First-principles data

theta-alumina, Ta_i migration, path: the lowest for long-range travel along one line, charge +2
functional: HSE06 hybrid DFT
remark: a rival form or path lies close; not checked against measurements
migration volume (positive if pressure raises the barrier): 0.5 Å³